{"compound": "HO₂Rh", "space_group": "Pmn2₁", "method": "DFT (PBEsol)", "formation energy [eV per atom]": -1.0}